Si(100)(2×1) with two H atoms per dimer (one on each Si), etch step (*Si)2(*SiH)SiCl + H2O(g) → (*Si)2SiCl(OH) + *SiH2 (H2O breaking the Si-Si dimer bond), cell area 1.18 nm² by HSE06-D3(BJ)//r²SCAN+rVV10 with a ωB97M-V cluster correction (remark: not checked against measurements) -> adsorption energy before reaction (negative if bound) -0.22 eV, reaction energy (from the separated reactants to the product) -0.98 eV